Task: estimate the r2SCAN meta-GGA result for NbMo3N4 (space group P3m1, No. 156).
Answer: lattice constant a 2.867 Å and lattice constant c 22.91 Å

Q: What does r2SCAN meta-GGA give for the point defect Pd_{Sn} in NiAs-type SnCu (1 in 16)?
A: The lattice constant a is 4.112 Å, the lattice constant c is 5.007 Å, the mean distance from the doped site to its 6 nearest neighbours is 2.668 Å and the change in volume per atom is -1.327 %.

Q: What does r2SCAN meta-GGA give for the point defect O_{N} (site 1 of 4) in HfZr7N8 (space group P-6m2, No. 187) (12.5% O)?
A: The lattice constant a is 3.175 Å, the lattice constant c is 22.04 Å, the mean distance from the doped site to its 6 nearest neighbours is 2.343 Å and the change in volume per atom is 0.173 %.

Q: What does r2SCAN meta-GGA give for the point defect Nb_{Te} in double perovskite NaMgLaTeO6 (1 in 4)?
A: The lattice constant a is 5.565 Å, the lattice constant b is 5.540 Å, the lattice constant c is 7.891 Å, the mean distance from the doped site to its 6 nearest neighbours is 1.998 Å and the change in volume per atom is 0.772 %.